formula  symmetry  theory  lowest optical phonon at Γ (negative if imaginary) by r2SCAN [cm⁻¹]  highest phonon at Γ without the LO shift by r2SCAN [cm⁻¹]  lowest phonon among the waves that double the cell (negative if imaginary) by r2SCAN [cm⁻¹]  most imaginary phonon (negative, or 0 if there is none) by r2SCAN [cm⁻¹]  top of the phonon spectrum by r2SCAN [cm⁻¹]
ordered Ba0.125Sr0.875TiO3  Pm-3m, cubic  r2SCAN, harmonic  -107  830  -58  -107  830